Calculated properties

AM05 gives ZnSiPAs in Cc, no. 9 a calculated minimum direct band gap of 1.165 eV.
HSE06 predicts that the (11-20) surface of In2Ga2AlSb5 in R3m (9.0 Å film) has a calculated minimum direct band gap of 1.527 eV.
HSE06@PBE predicts that Ga3Al2P4As in Cm, no. 8 has a calculated minimum direct band gap of 2.576 eV.
HSE06@PBE predicts that BaAg2SnSe4(001) in I222, no. 23 (4.3 Å thick film) has a calculated minimum direct band gap of 2.568 eV.